{"compound": "Y2NiIr3", "space_group": "R-3m", "method": "DFT-r2SCAN", "absorption of a small sphere in water (400 to 700 nm) [μm²/μm³]": 13, "absorption of a small sphere in water (700 to 1350 nm) [μm²/μm³]": 3.6}
{"compound": "RbRhS2", "space_group": "R-3m", "method": "DFT-r2SCAN", "energy above hull [meV/atom]": 0.0, "cohesive energy [eV/atom]": 3.93, "density [g/cm³]": 4.97}
{"compound": "MoP4O12", "space_group": "P-1", "method": "r2SCAN+U", "Curie Weiss temperature [K]": -6.0}
{"compound": "Sr3VO6", "space_group": "Cmc2_1", "method": "r2SCAN shifted to the HSE06 gap", "refractive index at 589 nm (along a)": 1.87, "refractive index at 589 nm (along b)": 1.86, "refractive index at 589 nm (along c)": 3.15}
{"compound": "BaMgCuSn2", "space_group": "I-4m2", "method": "DFT-r2SCAN", "formation energy [eV per atom]": -0.4}
{"compound": "Ti3Ta", "space_group": "Pmm2", "method": "DFT-r2SCAN", "resistivity times mean free path along worst axis [×10⁻¹⁶ Ω m²]": 13.6, "spin polarisation of current [%]": 6}
{"compound": "Co2Ti3Sb(PO4)6", "space_group": "P1", "method": "r2SCAN+U", "field gradient Vzz (Sb) [×10²¹ V/m²]": -1.96, "field gradient's asymmetry (Sb)": 0.73, "quadrupole coupling size (Sb) [MHz]": 25.7, "highest NQR line (Sb) [MHz]": 7.12}
{"compound": "Ti8PtAu3", "space_group": "P4/mmm", "method": "DFT-r2SCAN", "states at the Fermi level per eV per atom of its element (Ti 3d)": 0.43, "states at the Fermi level per eV per atom of its element (Pt 5d)": 0.26, "states at the Fermi level per eV per atom of its element (Au 5d)": 0.081}